First-principles data

compound & system & theory & remark & result \\
\hline
bare TiN(100) surface & reaction [CHO2]* + Ru(EtCp)2 → EtCp* + [CHO2]Ru(EtCp)* (Ru(EtCp)2 = bis(ethylcyclopentadienyl)ruthenium) at a full inhibitor layer of HCOOH (bound by HCOOH → CHO2* + ½ H2; 5.6 per nm²), 1.78 nm² periodic slab, gas held at 10 Pa & transition-state theory on r²SCAN+rVV10 & not checked against measurements; from a constrained structure, not a true saddle; with estimated vibrations & activation energy of the reaction from the adsorbed state, from the local Arrhenius slope at 250 °C 3.80 eV; log10(A / s⁻¹) for the reaction from the adsorbed state at 250 °C 13.5; log10 of the surface reaction rate constant relative to the adsorbed state, k in s⁻¹, T = 250 °C -23.1; log10 of the reactive sticking probability at 250 °C -34.3 \\
clean (110) facet of W & reaction HfCl4 → HfCl3* + Cl* at a full inhibitor layer of dichlorodimethylsilane (bound by SiMe2Cl2 → SiC2H6* + 2 Cl*; 2.0 per nm²), less one molecule per cell,, 1.48 nm² periodic slab, gas held at 10 Pa & transition-state theory on rev-vdW-DF2//r²SCAN+rVV10 & not checked against measurements; from a constrained structure, not a true saddle; the inhibitors move aside, over an unknown barrier; with estimated vibrations & activation energy of the reaction from the adsorbed state, from the local Arrhenius slope at 250 °C 0.26 eV; log10 of the surface reaction rate constant relative to the adsorbed state, k in s⁻¹, T = 250 °C 10.6; log10 kr (reverse reaction, kr in s⁻¹) at 250 °C 12.0; log10(r_fwd / s⁻¹) per site at 250 °C, reverse reaction neglected 4.1 \\
amorphous Si2N2O slab bearing NH2 (1.7 nm⁻²), OH (3.4 nm⁻²) and NH (3.4 nm⁻²) & reaction O-H* + MoOCl4 → O-MoOCl3* + HCl, 1.18 nm² periodic slab, gas held at 10 Pa & transition-state theory on optB88-vdW//r²SCAN+rVV10 & r2SCAN+rVV10 missed its lab check on sticking probabilities; its edge-sharing tetrahedra may be unusually reactive; one patch of a glass that a learned potential made; the slab has a lower form & activation energy of the reaction from the adsorbed state, from the local Arrhenius slope at 250 °C 0.32 eV; log10 of the surface reaction rate constant relative to the adsorbed state, k in s⁻¹, T = 250 °C 8.5; log10 of the reactive sticking probability at 250 °C 0.0 \\
hydroxylated m-ZrO2(-111) surface (4.5 bridging OH/nm²) & reaction MoCl5 → MoCl4* + Cl* at a full inhibitor layer of trimethoxy(propyl)silane (bound by Si(nPr)(OMe)3 + H* → SiC5H13O2* + CH4O; 2.3 per nm²), 1.33 nm² periodic slab, gas held at 10 Pa & transition-state theory on r²SCAN+rVV10 & not checked against measurements; a higher saddle may lie on the way; from a constrained structure, not a true saddle; with estimated vibrations & activation energy of the reaction from the adsorbed state, from the local Arrhenius slope at 400 °C 2.78 eV; log10(A / s⁻¹) for the reaction from the adsorbed state at 400 °C 12.4; log10 of the surface reaction rate constant relative to the adsorbed state, k in s⁻¹, T = 400 °C -8.4; log10 of the reactive sticking probability at 400 °C -22.4 \\
clean (0001) facet of Ru & reaction Hf(NMe2)4 → C8H23HfN4* + H* (by C-H scission; Hf(NMe2)4 = tetrakis(dimethylamido)hafnium) at a full inhibitor layer of thiophene (bound by thiophene → C4H4S*; 2.5 per nm²), less one molecule per cell,, 1.57 nm² periodic slab, gas held at 10 Pa & transition-state theory on rev-vdW-DF2//r²SCAN+rVV10 & not checked against measurements; with estimated vibrations & activation energy of the reaction from the adsorbed state, from the local Arrhenius slope at 250 °C 0.41 eV; log10 of the surface reaction rate constant relative to the adsorbed state, k in s⁻¹, T = 250 °C 9.2; log10 kr (reverse reaction, kr in s⁻¹) at 250 °C 5.2; log10 of the reactive sticking probability at 250 °C -2.2 \\
Cu2O(100) with 5.6 bridging OH per nm² (a model of copper's native oxide) & reaction OH* + Hacac → acac* + H2O (Hacac = acetylacetone (enol)), 1.43 nm² cell, gas at 10 Pa & transition-state theory on optB88-vdW//r²SCAN+rVV10 & r2SCAN+rVV10 missed its lab check on sticking probabilities & activation energy of the reaction from the adsorbed state, from the local Arrhenius slope at 250 °C 0.82 eV; log10 of the surface reaction rate constant relative to the adsorbed state, k in s⁻¹, T = 250 °C 5.3; log10 kr (reverse reaction, kr in s⁻¹) at 250 °C 10.0; log10 of the reactive sticking probability at 250 °C -4.6 \\
bare Cu(111) & reaction RuO4 → RuO3* + O* at a full inhibitor layer of diethyl sulfide (bound by Et2S → C4H9S* + ½ H2; 2.7 per nm²), 1.48 nm² cell, gas at 10 Pa & transition-state theory on rev-vdW-DF2//r²SCAN+rVV10 & not checked against measurements; from a constrained structure, not a true saddle; the inhibitors move aside, over an unknown barrier; with estimated vibrations & activation energy of the reaction from the adsorbed state, from the local Arrhenius slope at 250 °C 0.73 eV; log10 of the surface reaction rate constant relative to the adsorbed state, k in s⁻¹, T = 250 °C 6.2; log10 kr (reverse reaction, kr in s⁻¹) at 250 °C 11.5; log10(r_fwd / s⁻¹) per site at 250 °C, reverse reaction neglected 4.2 \\
amorphous Si3N4 with 4.3 NH2 and 4.3 NH per nm² & reaction [C2H3O2]* + Mo(PhEt)2 → [C2H3O2]Mo(PhEt)* + PhEt (Mo(PhEt)2 = bis(ethylbenzene)molybdenum) at a full inhibitor layer of acetic acid (bound by AcOH + NH2* → C2H3O2* + NH3; 4.3 per nm²), less one molecule per cell,, 1.16 nm² cell, gas at 10 Pa & transition-state theory on optB88-vdW//r²SCAN+rVV10 & not checked against measurements; from a constrained structure, not a true saddle; its edge-sharing tetrahedra may be unusually reactive; one patch of a glass that a learned potential made; the constraint may raise the top; the slab has a lower form; with estimated vibrations & activation energy of the reaction from the adsorbed state, from the local Arrhenius slope at 250 °C 1.80 eV; log10 of the surface reaction rate constant relative to the adsorbed state, k in s⁻¹, T = 250 °C -5.8; log10 of the reactive sticking probability at 250 °C -12.5 \\
amorphous SiO2 with 4.1×10¹⁴ OH/cm² & reaction O-H* + MoO2Cl2 → O-MoO2Cl* + HCl at a full inhibitor layer of 1,2,4-triazole (bound by triazole + OH* → C2H2N3* + H2O; 3.4 per nm²), less one molecule per cell,, 1.45 nm² periodic slab, gas held at 10 Pa & transition-state theory on optB88-vdW//r²SCAN+rVV10 & not checked against measurements; one patch of a glass that a learned potential made; the slab has a lower form; with estimated vibrations & activation energy of the reaction from the adsorbed state, from the local Arrhenius slope at 400 °C 0.88 eV; log10 of the surface reaction rate constant relative to the adsorbed state, k in s⁻¹, T = 400 °C 6.6; log10 of the reactive sticking probability at 400 °C -2.9 \\
AlN(0001) fully covered by NH2 and NH3 in a 3:1 ratio, one per top Al site & reaction N-H* + HfCpCl3 → N-Hf(C5H5)Cl2* + HCl (HfCpCl3 = trichloro(cyclopentadienyl)hafnium), 1.00 nm² periodic slab, gas held at 10 Pa & transition-state theory on rev-vdW-DF2//r²SCAN+rVV10 & this method missed its lab check on sticking probabilities; the polar slab has an unscreened field & activation energy of the reaction from the adsorbed state, from the local Arrhenius slope at 250 °C 1.12 eV; log10 of the surface reaction rate constant relative to the adsorbed state, k in s⁻¹, T = 250 °C -0.3; log10 of the reactive sticking probability at 250 °C -13.4 \\
Si0.5Ge0.5(100)-(2×1):Cl (1 Cl per dimer atom) & reaction Cl* + Si2H6 → H* + SiH2(SiH3)Cl, 1.22 nm² periodic slab, gas held at 10 Pa & transition-state theory on ωB97M-V//r²SCAN+rVV10 & r2SCAN+rVV10 missed its lab check on sticking probabilities; a lower path may exist; a lower, reacted state exists; one random arrangement of the alloy & activation energy of the reaction from the adsorbed state, from the local Arrhenius slope at 250 °C 1.49 eV; log10 of the surface reaction rate constant relative to the adsorbed state, k in s⁻¹, T = 250 °C -3.3; log10 kr (reverse reaction, kr in s⁻¹) at 250 °C -2.7; log10 of the reactive sticking probability at 250 °C -16.4 \\
dimerized Si(100)-(2×1) surface saturated with one H atom per dimer atom & reaction Ru(PhEt)(Et-chd) → Ru(PhEt)* + Et-chd (Ru(PhEt)(Et-chd) = (1-ethyl-1,4-cyclohexadiene)(ethylbenzene)ruthenium), 1.18 nm² periodic slab, gas held at 10 Pa & transition-state theory on r²SCAN+rVV10 & this method missed its lab check on sticking probabilities; a lower path may exist; from a constrained structure, not a true saddle; with estimated vibrations & activation energy of the reaction from the adsorbed state, from the local Arrhenius slope at 250 °C 0.44 eV; log10(A / s⁻¹) for the reaction from the adsorbed state at 250 °C 10.5; log10 of the surface reaction rate constant relative to the adsorbed state, k in s⁻¹, T = 250 °C 6.2; log10 of the reactive sticking probability at 250 °C -7.0 \\
amorphous TiO2 with 4.1 OH per nm² & reaction O-H* + TiCl4 → O-TiCl3* + HCl at a full inhibitor layer of bis(dimethylamino)dimethylsilane (bound by SiMe2(NMe2)2 + H* → SiC4H12N* + C2H7N; 2.0 per nm²), 1.46 nm² cell, gas at 10 Pa & transition-state theory on r²SCAN+rVV10 & not checked against measurements; from a constrained structure, not a true saddle; one patch of a glass that a learned potential made; the products lie above the transition state; with estimated vibrations & activation energy of the reaction from the adsorbed state, from the local Arrhenius slope at 250 °C 0.24 eV; log10(A / s⁻¹) for the reaction from the adsorbed state at 250 °C 11.7; log10 of the surface reaction rate constant relative to the adsorbed state, k in s⁻¹, T = 250 °C 9.3; log10 of the reactive sticking probability at 250 °C -6.3 \\
clean (110) facet of Mo & reaction MoCl5 → MoCl4* + Cl* at a full inhibitor layer of butylphosphonic acid (bound by BuPO3H2 → PC4H10O3* + ½ H2; 5.9 per nm²), less one molecule per cell,, 1.54 nm² periodic slab, gas held at 10 Pa & transition-state theory on optB88-vdW//r²SCAN+rVV10 & not checked against measurements; an unconfirmed saddle; each molecule is taken to wait as the bound ion; the adsorbed precursor is ionized, so this holds only at about one per cell; the inhibitors move aside, over an unknown barrier; the reference layer relaxed to a lower form; with estimated vibrations & activation energy of the reaction from the adsorbed state, from the local Arrhenius slope at 400 °C 1.43 eV; log10 of the surface reaction rate constant relative to the adsorbed state, k in s⁻¹, T = 400 °C 1.3; log10(r_fwd / s⁻¹) per site at 400 °C, reverse reaction neglected 1.3 \\
bare Co(0001) & reaction Ru(EtCp)2 → C14H17Ru* + H* (by C-H scission; Ru(EtCp)2 = bis(ethylcyclopentadienyl)ruthenium) at a full inhibitor layer of ethanol (bound by EtOH → C2H5O* + ½ H2; 5.4 per nm²), 1.47 nm² cell, gas at 10 Pa & transition-state theory on rev-vdW-DF2//r²SCAN+rVV10 & not checked against measurements; an unconfirmed saddle; the inhibitors move aside, over an unknown barrier; with estimated vibrations & activation energy of the reaction from the adsorbed state, from the local Arrhenius slope at 250 °C 2.63 eV; log10 of the surface reaction rate constant relative to the adsorbed state, k in s⁻¹, T = 250 °C -12.2; log10 of the reactive sticking probability at 250 °C -26.2 \\
amorphous Al2O3 with 7.2×10¹⁴ OH/cm² & reaction O-[C3H9Si]* + MoF6 → O-MoF5* + [C3H9Si]F at a full inhibitor layer of (dimethylamino)trimethylsilane (bound by SiMe3(NMe2) + H* → SiC3H9* + C2H7N; 2.7 per nm²), 1.11 nm² periodic slab, gas held at 10 Pa & transition-state theory on r²SCAN+rVV10 & not checked against measurements; one patch of a glass that a learned potential made; the slab has a lower form; with estimated vibrations & activation energy of the reaction from the adsorbed state, from the local Arrhenius slope at 400 °C 0.87 eV; log10(A / s⁻¹) for the reaction from the adsorbed state at 400 °C 10.3; log10 of the surface reaction rate constant relative to the adsorbed state, k in s⁻¹, T = 400 °C 3.8; log10 kr (reverse reaction, kr in s⁻¹) at 400 °C 1.2; log10 of the reactive sticking probability at 400 °C -8.6 \\
amorphous HfO2 with 6.7×10¹⁴ OH/cm² & reaction [C4H9O3P]H* + HfI4 → [C4H9O3P]HfI3* + HI at a full inhibitor layer of butylphosphonic acid (bound by BuPO3H2 + OH* → PC4H10O3* + H2O; 3.3 per nm²), less one molecule per cell,, 1.19 nm² periodic slab, gas held at 10 Pa & transition-state theory on HSE06-D3(BJ)//r²SCAN+rVV10 & not checked against measurements; one patch of a glass that a learned potential made; with estimated vibrations & activation energy of the reaction from the adsorbed state, from the local Arrhenius slope at 250 °C 1.05 eV; log10 of the surface reaction rate constant relative to the adsorbed state, k in s⁻¹, T = 250 °C 3.0; log10 kr (reverse reaction, kr in s⁻¹) at 250 °C -0.8; kB T² d ln k_des/dT for the gaseous product at 250 °C 0.83 eV; log10 of the desorption rate constant of the gaseous product in s⁻¹ at 250 °C 6.6; log10 of the reactive sticking probability at 250 °C 0.0 \\
model native oxide of W: a-WO3, 4.1 OH nm⁻² & reaction Hf(NMe2)4 → HfC8H24N4(H2)* (in which the surface's O-H bond parts, with what it took from the surface in brackets; Hf(NMe2)4 = tetrakis(dimethylamido)hafnium) at a full inhibitor layer of (dimethylamino)trimethylsilane (bound by SiMe3(NMe2) + H* → SiC3H9* + C2H7N; 2.7 per nm²), less one molecule per cell,, 1.46 nm² periodic slab, gas held at 10 Pa & transition-state theory on optB88-vdW//r²SCAN+rVV10 & not checked against measurements; an unconfirmed saddle; one patch of a glass that a learned potential made; with estimated vibrations & activation energy of the reaction from the adsorbed state, from the local Arrhenius slope at 250 °C 1.25 eV; log10 of the surface reaction rate constant relative to the adsorbed state, k in s⁻¹, T = 250 °C -2.5; log10 kr (reverse reaction, kr in s⁻¹) at 250 °C 4.3; log10(r_fwd / s⁻¹) per site at 250 °C, reverse reaction neglected -8.6 \\